Simulation summary

crystal; space group; case; theory; work function φ [eV]
YMnRuSi2; I-4m2, No. 119; (103) facet, outermost layer Mn, subsurface Si; r2SCAN; 3.72
RhPt4; I4/m, No. 87; (101) facet, outermost layer Rh, subsurface Pt; r2SCAN; 4.82
LaAuAl3; I4mm; (101) surface, ending in half a plane of La over Al; r2SCAN; 3.04
ordered CaPt2Ge1.5Si0.5; P-4m2, No. 115; (112) facet, outermost layer PtGe, subsurface Ca2Pt2GeSi; r2SCAN; 4.12
Sc3RuZn2; P4/mmm; (001) surface, ending in Sc over Ru; r2SCAN; 3.14
Hf2S3; Cc, No. 9; (33-1) facet, outermost layer Hf2S3, subsurface Hf2S3; r2SCAN; 4.38
Y11Sn10; I4/mmm; (001) surface, ending in 4 Y over Sn; r2SCAN; 3.08
Mg3Rh4Sb; R-3m, No. 166; (0001) facet, outermost layer half a plane of Rh, subsurface Sb; r2SCAN; 4.71